According to G0W0 with spin-orbit coupling, Ag4Zn7Al4GeTe16 (P-4) has a calculated band gap Eg of 1.25 eV.
At the r2SCAN+rVV10 level, BeGeTeO6 (#102) shows an average electron effective mass of 0.37 m0.
According to r2SCAN+U+rVV10, Co4(TeO6)(TeO3) (#147) (remark: the magnetic order is undecided) has a magnetic moment of 0.40 μB per atom.
According to DFT-HSE06, La3Sb5O12 (#217) has a calculated band gap Eg of 4.35 eV.
According to r2SCAN+rVV10, YThN2 (#166) has a bulk modulus B0 of 175 GPa.
At the DFT-r2SCAN level, Ta2IrAl3 (Pm) shows a formation enthalpy of -0.66 eV/atom.
According to DFT-r2SCAN, full-Heusler Co2FeGe has a bulk modulus B0 of 212 GPa.
At the DFT-r2SCAN level, bismuth orthovanadate (#14) shows a formation enthalpy of -2.10 eV/atom.
According to r2SCAN+rVV10, a neutral erbium-site vacancy in Er5Rh2Te2 (#64) (Er-rich growth conditions) has a defect formation enthalpy ΔHf of 1.70 eV.
According to r2SCAN+rVV10, La4Ac2CuW2O13Cl5(100) surface (#2) has a specific surface energy of 0.70 J/m2.
At the a learned potential, on slabs that it relaxed and DFT didn't level, GeSb4Se7 (#12) shows an average surface energy of the equilibrium crystal shape from slabs relaxed with a machine-learned potential rather than DFT of 0.34 J/m2, a relative area of the predominant {hkl} family on the equilibrium crystal shape (ECS), from MLIP-optimized slabs without DFT reoptimization of 29 %, a Wulff shape flatness (MLIP-relaxed slabs, no DFT relaxation) of 1.31, a Wulff shape elongation (MLIP-relaxed slabs, no DFT relaxation) of 1.01 and an ECS sphericity from MLFF-relaxed slabs without DFT relaxation of 0.93.
According to DFT-r2SCAN, Hf5C4Bi3 (C2/m) has a magnetic moment of 0.00 μB per atom.
At the r2SCAN+rVV10 level, Zn2SnSiAs4 (I-4) shows a bulk modulus B0 of 71 GPa.
At the r2SCAN+rVV10 level, Sr2PtZn (P63/mmc) shows a magnetic moment of 0.00 μB per atom.
At the DFT-r2SCAN level, BaSmPt4 (F-43m) shows a crystal density of 14.72 g cm⁻³, an energy above the convex hull of competing phases of 89 meV atom⁻¹ and an electronic density of states at the Fermi level N(EF) of 0.73 per eV per atom.
According to DFT-r2SCAN, CsTa13GaBi4 (#47) has a formation enthalpy of -0.05 eV/atom.
At the DFT-HSE06 level, TiW2O6 (#14) shows a calculated min. direct gap of 1.05 eV and a calculated band gap including spin-orbit coupling of 0.85 eV.
At the r2SCAN+rVV10 level, SrPbS2(100) surface (#141) shows a valence band maximum below the vacuum level of 4.45 eV.
At the r2SCAN+rVV10 level, Cu3PaSe4 (#215) shows a magnetic moment of 0.00 μB per atom.
According to DFT-r2SCAN, ZrTaN2 (P63/mmc) (no spin) has a formation enthalpy of -1.51 eV/atom.
At the DFT-r2SCAN level, Si24O48(O2) (#119) (remark: the magnetic order is undecided) shows a magnetic moment of 0.01 μB per atom.
According to r2SCAN+rVV10, Cs2Zr5N6 (P-3) has a crystal density of 3.58 g cm⁻³, an energy above the convex hull of competing phases of 25 meV atom⁻¹, an atomisation energy per atom of 6.25 eV/atom and an electronic density of states at the Fermi level N(EF) of 0.32 per eV per atom.
At the r2SCAN+rVV10 level, lead uranate(100) surface (#57) shows a semilocal ionization energy of 4.79 eV and a χ (semilocal DFT) of 3.12 eV.
According to vdW-DF3-opt2, Nb4CH3S8 (#160) has a magnetic moment of 0.00 μB per atom.
According to r2SCAN+rVV10, K2Ba5Mg4Mn8As12 (#164) has a formation enthalpy of -0.87 eV/atom.
According to DFT-HSE06, NaSr4YAlCm(BO3)6 (#1) has a calculated min. direct gap of 6.54 eV.
At the r2SCAN+rVV10 level, Rb2Co3Ga13 (#38) shows a site magnetic moment (max.) of 1.01 μB, a magnetization of 0.00 T, a spin polarization ratio at the Fermi energy (absolute value) of 0.00 % and a FM stabilisation energy against the most favourable competing order of -7 meV per magnetic atom.
At the DFT-r2SCAN level, TaWMoAl(101) surface (#47) shows a specific surface energy of 2.87 J/m2.
At the DFT-HSE06 level, α-sodium metaaluminate shows a calculated band gap Eg of 6.84 eV.
According to DFT-r2SCAN, HfTi2Sn3B2O9N2 (#143) has a bulk modulus B0 of 40 GPa.
According to DFT-r2SCAN, FeNi3Si4 (#146) has a magnetic moment of 0.00 μB per atom.
According to DFT-r2SCAN, Mo3Ni11C2 (Cmmm) has a crystal density of 8.90 g cm⁻³, an energy above the convex hull of competing phases of 181 meV atom⁻¹, an atomisation energy per atom of 5.06 eV/atom and an electronic density of states at the Fermi level N(EF) of 0.92 per eV per atom.